| compound | space group | case | theory | density of states within about 0.4 eV of the Fermi level [states/eV per atom] |
|---|---|---|---|---|
| YNiCuSi2 | I-4m2 | neutral Si vacancy, 25-atom cell | HSE06 | 0.356 |